First-principles data

an extra Cl atom in amorphous TaN, mean over cells by r2SCAN (remark: not checked against measurements; a most stable site has a host atom moved to another place, and a lower one may have been missed; the glass itself settled at a site, which makes this unsure; a learned potential made the glass) → zero-point correction to the solution energy at the most stable site (from Cl2 gas) 0.04 eV
single Cl atom inserted into amorphous WN, mean over cells by r2SCAN (remark: not checked against measurements; a most stable site has a host atom moved to another place, and a lower one may have been missed; the glass itself settled at a site, which makes this unsure; a learned potential made the glass) → zero-point correction to the solution energy at the most stable site (from Cl2 gas) 0.03 eV
an extra H atom in amorphous MoN, mean over cells by r2SCAN (remark: not checked against measurements; a learned potential made the glass) → zero-point correction to the solution energy at the most stable site (from H2 gas) 0.13 eV
single O atom inserted into amorphous WN, mean over cells by r2SCAN (remark: not checked against measurements; the glass itself settled at a site, which makes this unsure; a learned potential made the glass) → zero-point correction to the solution energy at the most stable site (from triplet O2 gas) 0.05 eV